ordered Al0.75In0.25N (No. 215) was studied in HSE (remark: doubtful: it includes the strain energy of another functional's geometry), where its excess enthalpy over a mechanical mixture of F-43m AlN and F-43m InN equals 59.13 meV/atom.